{"formula": "TlYRbCsCl₆", "sg": "F4̄3m", "case": "at the lattice parameters of CsRbScTlCl₆", "xc": "rev-vdW-DF2", "calculated band gap [eV]": 3.61}
{"formula": "simple cubic arsenic", "xc": "LDA (VWN)", "calculated band gap [eV]": 0.00, "observed": "As (amorphous): band gap = 1.18 eV (300 K)"}
{"formula": "Y3Sc2InN6", "sg": "P3m1", "xc": "LDA", "calculated band gap [eV]": 0.40}
{"formula": "L12 Pt₃Mn", "sg": "Pm3̄m", "xc": "r²SCAN", "calculated band gap [eV]": 0.00}
{"formula": "Ti₅S₈", "sg": "C2/m", "xc": "GFN1-xTB (tight binding)", "remark": "doubtful: it relaxed to a cell whose proportions differ from the given one's by over 8%", "calculated band gap [eV]": 0.00}
{"formula": "MnAuCs₂Cl₆", "sg": "P3̄m1", "case": "at 8 GPa", "xc": "PBE", "calculated band gap [eV]": 0.00}
{"formula": "Sn₃ZrSe₈", "sg": "R3̄m", "xc": "PBEsol", "calculated band gap [eV]": 0.00}
{"formula": "Hf2SnGeO8", "sg": "Cmmm", "case": "+0.5% biaxial strain in the (001) plane", "xc": "HSE06@PBE", "calculated band gap [eV]": 3.77}